First-principles data

1. Ni (space group Fm-3m), O migration by the interstitial mechanism, ferromagnetic, under 1 bar each of H2O and H2, as if the solution stayed dilute and no compound formed: r²SCAN + harmonic transition-state theory on rescaled RPBE geometries and vibrations (remark: the same calculation in RPBE missed its lab check on diffusivities; this functional tends to overestimate metals' moments) log₁₀ of the permeability Φ (atoms m⁻¹ s⁻¹) at 100 °C -27.0, log₁₀ of the permeability Φ (atoms m⁻¹ s⁻¹) at 400 °C -5.8, log₁₀ of the permeability Φ (atoms m⁻¹ s⁻¹) at 800 °C 4.2
2. the first transition state in the aqueous cleavage of the Si-Si bond of SiH2(OH)-Si(SiH3)3 (a cluster model of silicon) by F⁻, 3 further explicit waters, etchant at 1 mol/L, associative path; at this point: Si-F forms: ωB97M-V/SMD//B3LYP-D4 Si–Si(leaving group) Wiberg bond index 0.91, IAO atomic charge at the Si centre 0.95 e, net atomic charge of the leaving Si from IAO population analysis -0.22 e, Wiberg bond index of the forming Si–F bond 0.19
3. the reaction HCOO* → HCO* + O* on W(110): harmonic transition-state theory on rev-vdW-DF2 (remark: this method missed its lab check on barriers; the saddle has no imaginary mode on a rigid slab; the saddle is mainly another motion than the bond's breaking) log10 of the rate constant of the forward reaction in s⁻¹ at 200 °C 11.1, log10 of the rate constant of the forward reaction in s⁻¹ at 300 °C 11.5, log10 of the rate constant of the forward reaction in s⁻¹ at 400 °C 11.7, log10 of the reverse rate coefficient in s⁻¹ per surface site at 300 °C, for unit coverages of the reacting species -3.9
4. gas-phase dissociative ionization e⁻ + GaMe3(AsH3) → GaMe2(AsH3) + CH3⁺ + 2 e⁻: r²SCAN-D4//ωB97X-D3(BJ) (remark: not checked against measurements) thermodynamic threshold energy at 0 K 13.10 eV
5. CoCl2⁻ + H2O channel of dissociative attachment to CoCl2(OH2) in the gas phase: CCSD(T)//ωB97X-D3(BJ) (remark: not checked against measurements) thermodynamic threshold energy at 0 K -1.76 eV
6. Cu(111) (clean surface), isopropoxodimethylaluminium adsorbed on a full inhibitor layer of acetic acid (bound by AcOH → C2H3O2* + ½ H2; 6.7 per nm²), surface cell area 1.48 nm²: rev-vdW-DF2//r²SCAN+rVV10 (remark: not checked against measurements; the inhibitors move aside, over an unknown barrier) adsorption energy for molecular (undissociated) adsorption, negative if favorable -0.42 eV
7. [RuOF5]⁻ anion in water, singlet state, octahedral geometry: ωB97M-V/SMD//B3LYP-D4 with no outer waters (remark: a closed shell was kept, though an open one is lower) IAO-derived charge on the ruthenium atom 2.10 e, average net charge per F ligand from IAO population analysis -0.58 e, partial charge of the oxo oxygen in the intrinsic atomic orbital basis -0.19 e
8. gaseous InMe(O2CH), name: (formato)(methyl)indium: binary-encounter-Bethe (BEB) theory on Hartree-Fock orbitals with an ωB97M-V threshold (remark: not checked against measurements) total electron ionization cross section at 8 eV 0.0246 Å², total electron ionization cross section at 10 eV 0.315 Å², total electron ionization cross section at 12 eV 0.671 Å², total electron ionization cross section at 15 eV 1.52 Å², total electron ionization cross section at 20 eV 3.61 Å², total electron ionization cross section at 30 eV 6.86 Å²
9. tetragonal Mo2B, structure optimized with r2SCAN: HSE06 + Boltzmann transport with a constant relaxation time (remark: the same calculation in r2SCAN missed its lab check on Hall coefficients for a constant mean free path; the lattice has imaginary phonons at 295 K in one or more functionals) normal Hall coefficient at 295 K (low field along a, negative for n-type conduction) -3.15 ×10⁻¹⁰ m³/C, initial slope dρ_H/dB of the ordinary Hall resistivity at 295 K for B ∥ c (negative if electron-like) -1.74 ×10⁻¹⁰ m³/C, orientationally averaged weak-field ordinary Hall coefficient at 295 K -2.68 ×10⁻¹⁰ m³/C
10. Mo(110) (bare) against a-Si3N4 terminated by NH2 at 4.3 per nm² and NH at 4.3 per nm², initial uptake of MoOF4 after the inhibitor acetylacetone (enol) (100 Pa; a layer with a one-molecule gap in each cell wherever it stays), 10 Pa precursor partial pressure: transition-state theory on optB88-vdW//r²SCAN+rVV10 (no better than guessing on published processes) (remark: r2SCAN+rVV10 missed its lab check on sticking probabilities; first steps on ideal surfaces, not a film's selectivity; one patch of a glass that a learned potential made; the limits are for a further step that takes 1 s or no time; the slab has a lower form; this approach missed its lab check on selectivity; uptake on Mo(110) may be too high) lower limit of log_10[R_uptake(Mo(110))/R_uptake(Si3N4)] at 550 °C 6.7, log10(uptake rate on Mo(110) / uptake rate on Si3N4) at 550 °C, upper limit 7.7
11. Au (space group Fm-3m), interstitial H, most stable site, H next to 4 Au, H taken from H2 gas: DFT-r2SCAN energy of solution ΔE_sol (ZPE not included) 0.93 eV, zero-point-corrected energy of solution ΔE_sol 0.92 eV
12. reaction Ru(C2H5)Cp(CO)* → RuCp(CO)* + C2H5* on Ru(10-11): optB88-vdW//rev-vdW-DF2 (remark: this method puts whole depositions too far uphill; a bond is so stretched that an adsorbate may be little more than its pieces) energy of reaction with all species adsorbed separately -0.41 eV
13. TiSi (space group Pnma), C trapped at a vacancy of Si, C next to 7 Ti and 2 Si: DFT-r2SCAN (remark: not checked against measurements) ZPE-uncorrected E_bind(C_i–vacancy) with attraction taken as positive 2.46 eV, vacancy trapping energy of interstitial carbon with zero-point correction (positive when trapping is favorable) 2.52 eV
14. the reaction SiCl2N(C(CH3)(NCH(CH3)2))(CH(CH3)2)* → iPr-amd* + SiCl2* on Ni/Si-terminated NiSi(111), iPr-amd: N,N'-diisopropylacetamidinate: harmonic transition-state theory on RPBE//rev-vdW-DF2 log10 of the rate constant of the forward reaction in s⁻¹ at 200 °C 0.2, log10 of the rate constant of the forward reaction in s⁻¹ at 300 °C 2.4, log10 of the rate constant of the forward reaction in s⁻¹ at 400 °C 3.9, log10 of the reverse rate coefficient in s⁻¹ per surface site at 300 °C, for unit coverages of the reacting species -3.8
15. polar Pca2₁ HfO2 with cation-site Gd and anion-site F fractions of 6.25% and 3.12% respectively, stress-free, one Hf30Gd2O62F2 SQS, monodomain, 1 = long axis, 3 = polarization direction with fluorite as the nonpolar reference: r²SCAN+rVV10 (remark: not checked against measurements) piezoelectric coefficient e33 -1.37 C m⁻², piezoelectric coefficient e31 -1.53 C m⁻², piezoelectric coefficient e32 -1.37 C m⁻², piezoelectric coefficient e15 -0.22 C m⁻², piezoelectric coefficient e24 0.66 C m⁻²
16. amorphous 3:1:1 indium-gallium-zinc oxide, O atom (bonded to 1 In, 2 Ga and 1 Zn; 3.78 Å from the defect) at an O vacancy (charge 0; the missing O was bonded to 2 In and 1 Zn; nearest metals In at 1.7 Å, Zn at 1.8 Å, In at 1.9 Å, In at 3.3 Å and Zn at 3.3 Å): LAK on r²SCAN geometries (remark: such values missed their lab check; a learned potential made the glass; it may ionize in a larger cell; includes a lasting rearrangement of the glass) oxygen-17 quadrupolar coupling C_Q -2.51 MHz